bare InAs(110) surface, reaction Ga (adatom) + In (top layer) → Ga (top layer) + In (adatom) (an adatom's exchange into the top layer), 1.57 nm² cell by RPBE//r2SCAN+rVV10 (remark: not checked against measurements) => reaction energy -0.38 eV
GaAs [F-43m], phosphorus replacing arsenic at the intrinsic stacking fault on the (111) plane, charge 0 by r2SCAN (VASP) => relaxation volume (far from the fault) -4.9 Å³
vapor-phase ligand metathesis of SiCl4 with Al(CH3)3 giving SiCl3CH3 and Al(CH3)2Cl by PBE0-D3(BJ)//ωB97X-D3(BJ) (remark: not checked against measurements) => activation enthalpy at 298 K (from separated reactants, singlet path) 63.1 kJ/mol
4H-SiC (P63mc) with Bi on 6.25% of the C sites (3.0×10²¹ cm⁻³), periodic array of neutral dopants, site beside 4 Si (hexagonal), at the undoped r2SCAN lattice, site symmetry 3m, no spin-orbit coupling by r2SCAN meta-GGA (remark: not checked against measurements; another form is close in energy, and other methods may prefer it; the valence band edge is ill-defined) => computed mean energy of the second-lowest minority-spin impurity band in the gap (above the valence band edge) 1.30 eV, computed bottom of the second-lowest minority-spin impurity band in the gap (above the valence band edge) 0.45 eV, computed top of the second-lowest minority-spin impurity band in the gap (above the valence band edge) 2.39 eV, filling of the second-lowest minority-spin impurity band in the gap 96 %, share on Bi of the second-lowest minority-spin impurity band in the gap 32 %, share on Bi's neighbors of the second-lowest minority-spin impurity band in the gap 24 %